[RPBE//rev-vdW-DF2] the reaction Ni(acac)2(g) + 6 NH3(g) → Ni(s) + 6 HCN(g) + 4 CO(g) + 13 H2(g), acac: acetylacetonate (remark: this method missed its lab check, putting depositions too far uphill): E_elec(products) − E_elec(reactants) = 17.22 eV, Δ_rG at 200 °C, p_i = 1 bar for every gas = 3.49 eV, Δ_rG at 300 °C, p_i = 1 bar for every gas = 1.30 eV, Δ_rG at 400 °C, p_i = 1 bar for every gas = -0.92 eV
[rev-vdW-DF2] reaction MoF5(g) + 17/4 SiH4(g) → MoSi2(s) + 1/4 SiF4(g) + 2 SiF2(g) + 17/2 H2(g) (remark: this method missed its lab check, putting depositions too far uphill): E_elec(products) − E_elec(reactants) = -4.67 eV, Δ_rG at 200 °C, p_i = 1 bar for every gas = -7.83 eV, Δ_rG at 300 °C, p_i = 1 bar for every gas = -8.42 eV, Δ_rG at 400 °C, p_i = 1 bar for every gas = -9.02 eV